DFT results

1. Y₃PSe₂, film with its surfaces parallel to the (10-10) planes, about 14 Å thick ({211} on the underlying cubic axes), with Sc for the outermost Y: HISS computed bandgap energy 0.00 eV
2. cubic cesium bismuth fluoride Cs₂BiF₆ in Fm-3m, (111) surface plane, 16.1 Å film: GGA-PBEsol work function φ 5.64 eV
3. MgCdO2 in Pmmn, neutral O vacancy (next to 4 Cd and 2 Mg), 32-atom cell: r²SCANh computed largest spacing between adjacent energy levels near the Fermi level 2.326 eV, computed E_gap (HOMO-LUMO) 2.326 eV
4. orthorhombic RuW₃Ni₂Cu₂Al₈ in Fmmm: HSE06 electronic DOS in a window of about ±0.4 eV centered on the Fermi energy 0.371 states/eV per atom
5. orthorhombic ordered In₀.₆Ga₀.₂Al₀.₂Sb in Imm2, (100) surface plane, 4.5 Å film: HSE06 electron affinity χ 3.72 eV
6. monoclinic Sn₆GeSi₅ in Pm, Sb substituting for Si (site 3 of 5), 1 in 10: MACE-MPA-0 (machine-learned potential) energy of substitution 0.08 eV
7. Ru2CoNiAl4 in I4/mmm, (100) surface, 10.4 Å film: r²SCAN surface energy per unit area 2.26 J/m^2
8. monoclinic intermetallic Ti₅Ir₆Zn in C2/m: r²SCAN electronic DOS in a window of about ±0.4 eV centered on the Fermi energy 0.613 states/eV per atom
9. Cu2BSe3 in Cmc21, (100) surface, 11.0 Å film: GGA-PBEsol electronic DOS in a window of about ±0.2 eV centered on the Fermi energy 0.607 states/eV per atom
10. rhombohedral intermetallic Sc₄AgCu₂Ga in R-3m: PET-MAD-S 1.6 (machine-learned potential) volume 18.1 Å^3/atom
11. intermetallic ZrPdIn₂, film with its surfaces parallel to the (001) planes, about 10 Å thick (on the ordered crystal's own axes): r²SCAN work function φ 4.17 eV
12. trigonal intermetallic Pd₃AgCu₂ in P-3m1, neutral Ag-site vacancy, 54-atom cell, from the pure elements: GGA-PBEsol energy of formation 0.91 eV
13. tetragonal lithium magnesium titanium oxide Li₂MgTiO₄ in I-4m2, (100) surface plane, 8.1 Å film: WC ionization potential (IP) 5.75 eV
14. trigonal Ge₃SeTe₂ in P3m1, (11-20) surface plane, 8.2 Å film: LDA ionization potential (IP) 5.08 eV
15. tetragonal intermetallic TiMoCu in P4/nmm, neutral Mo on the Cu site, 24-atom cell: HISS electronic DOS in a window of about ±0.4 eV centered on the Fermi energy 0.403 states/eV per atom
16. hexagonal zirconium chromium aluminum carbide ZrCrAlC in P-6m2, (11-20) surface plane, 4.6 Å film: GGA-PBEsol surface energy per unit area 2.03 J/m^2
17. monoclinic strontium bismuth oxide SrBi₂O₄ in C2/m, H substituting for O (site 3 of 4), 1 in 16: HSE06+D3(BJ) (remark: doubtful: it includes the strain energy of another functional's geometry) energy of substitution 4.32 eV
18. HfTiPt2Se8 in C2, neutral Ti-on-Pt antisite (site 1 of 2), 36-atom cell: rVV10 (remark: doubtful: it relaxed to a cell whose proportions differ from the given one's by over 8%) computed largest spacing between adjacent energy levels near the Fermi level 0.330 eV, computed E_gap (HOMO-LUMO) 0.330 eV
19. 1T-SnSe2 in P-3m1, Lu substituting for Sn, 1 in 9: r²SCAN+D3(BJ) cell parameter a 3.861 Å, cell parameter along the c axis 6.056 Å, average bond length at the dopant site (6 nearest neighbors) 2.785 Å, relative change in volume per atom -0.889 %
20. triclinic manganese iodide MnI₄ in P-1, neutral interstitial Mn, 30-atom cell, Mn-rich: PET-OMat-S (machine-learned potential) (remark: doubtful: it includes the strain energy of another functional's geometry) energy of formation -1.33 eV
21. orthorhombic Zn₇S₃Se₄ in Imm2: MACE-MPA-0 (machine-learned potential) elastic-constant Debye temperature TD 292.6 K
22. hexagonal iron boride FeB₂ in P6₃/mmc, (10-10) surface plane, 9.6 Å film: GGA-PBEsol mean distance to the closest neighbouring atom 1.831 Å, distance between the top and bottom atomic planes of the slab 7.748 Å, minimum interatomic distance 1.700 Å
23. orthorhombic LuFeO₃, (100) surface plane, 5.5 Å film: HSE06 computed bandgap energy 2.52 eV; vs experimental value: bulk LuFeO3 (orthorhombic perovskite, Pnma): optical gap = 2.06 eV (powder, UV-visible absorbance)
24. rhombohedral intermetallic MnFe₄ in R-3m, (0001) surface plane, 4.0 Å film: WC net magnetic moment μ 2.27 μB/atom